DFT results

Compound  Symmetry  Functional  Shear modulus (Hill average) [GPa]  Young's modulus (Hill average) [GPa]  Elastic constant C11 [GPa]  Elastic constant C12 [GPa]
trigonal ScIn2Ga3N6  P3m1  PBEsol  65.81  173.2  252.7  109.8